Calculated properties

## L10 VPt
r2SCAN results
remark: without LO-TO splitting
highest-frequency Γ mode without LO–TO splitting: 231 cm^-1

## PbTe2 in #140
r2SCAN results
density of electronic states g(E) within roughly 0.2 eV on either side of the Fermi level: 0.059 states/eV per atom

## MoNiAl2 in Fm-3m
BEEF-vdW results
density of electronic states g(E) within roughly 0.2 eV on either side of the Fermi level: 0.886 states/eV per atom
average vF: 3.863 10⁵ m/s
directionally averaged bare plasma frequency: 5.495 eV
ρ × λ (directional average): 7.207 10⁻¹⁶ Ω m²

## Be2MgHgSe4 in #82, in the unit cell of Be2CdHgSe4
HSE06 results
calculated band gap: 2.53 eV